Simulation summary

formula	case	theory	E$_{def}$(surface) [eV]	adsorbate strain energy (distortion/interaction analysis) [eV]	adsorbate-surface interaction energy E$_{int}$ at the adsorbed geometry [eV]	nonlocal correlation contribution to the adsorption energy (dispersion) [eV]
AlMe2(OiPr) adsorbed on α-cristobalite SiO2(101) with 4.9 single silanols per nm²	molecular adsorption, coverage 0.61 nm⁻²	r²SCAN+rVV10	0.44	0.53	-2.64	-0.35